Formula & Symmetry & Method & Remark & Incompressibility [GPa] \\
\hline
Mn$_2$Ni$_3$Cu & P4/mmm & r2SCAN & - & 159 \\
MgHfO$_3$ & R$\bar{3}$ & SevenNet-0 (machine-learned potential) & - & 146 \\
Hf2ZrNbN4 & Pmmm & SevenNet-l3i5 (machine-learned potential) & - & 272 \\
Y$_4$AsTe$_3$ & Cmmm & PET-OMAD-S (machine-learned potential) & - & 70 \\
In$_3$GaTe$_2$SeS & Cm & HSE06+D3(BJ) & - & 28 \\
TiRuRh$_2$ & P4/mmm & MACE-MPA-0 (machine-learned potential) & - & 227 \\
BaMg$_2$AuZn & I4mm & PBEsol & - & 43 \\
Ti$_2$TaW$_3$ & Cmmm & HSE06 & - & 224 \\
SnSi$_5$ & P3m1 & GFN1-xTB (tight binding) & - & 76 \\
MnFeNi$_4$Cu$_2$N$_2$ & I4/mmm & MACE-MPA-0 (machine-learned potential) & not the ground state & 173 \\
ZnTlAlS$_3$Te & P1 & PET-OMat-S (machine-learned potential) & - & 34 \\
In$_3$PBi$_2$ & P3m1 & PET-MAD-S 1.6 (machine-learned potential) & - & 40 \\
Ag$_2$CaPbBr$_6$ & R3 & PET-OMAD-S (machine-learned potential) & - & 32 \\
SnGe$_4$Si$_7$ & P3m1 & PBEsol & - & 78 \\
Ba2AgCuAs2 & P-6m2 & SevenNet-0 (machine-learned potential) & - & 43 \\
KRbGeAs$_2$ & Ima2 & PET-MAD-S 1.6 (machine-learned potential) & - & 21 \\
VFe4AlSi2 & R-3m & SevenNet-l3i5 (machine-learned potential) & - & 284 \\
Al$_4$Sn & I4/m & MACE-MPA-0 (machine-learned potential) & - & 62 \\
V$_4$C$_3$ & Cmmm & GFN1-xTB (tight binding) & - & 171 \\
AuPbBi & P3m1 & r2SCAN & doubtful: it relaxed to a cell whose proportions differ from the given one's by over 8% & 23 \\
Sr$_8$RuIr$_3$ & Pm$\bar{3}$m & HSE06 & - & 38 \\
Cu$_2$CdSiSeTe$_3$ & Cm & PBEsol & - & 59 \\
BaSnTe & P$\bar{6}$m2 & PET-OMat-S (machine-learned potential) & - & 28 \\
ZnSnS$_2$ & C2/m & PBEsol & - & 60 \\
NaScOsH6 & F-43m & PBEsol+D3(BJ) & - & 87 \\
In4AlP5 & I-4m2 & MACE-MPA-0+D3(BJ) (machine-learned potential) & - & 79 \\
Ti3Ta2NbFe3Ru3 & Cmm2 & PBEsol & - & 227 \\
V$_2$W$_2$CN & I$\bar{4}$m2 & PBEsol & - & 289 \\
TaMo$_3$Ni$_2$ & Fmm2 & SevenNet-l3i5 (machine-learned potential) & - & 213 \\
SrAg2GaAl & Imm2 & PBEsol & - & 64 \\
W$_6$IrNi & Pm$\bar{3}$ & PBEsol & - & 317 \\
ZrSnPtS4Se2 & Cm & rev-vdW-DF2 & - & 33 \\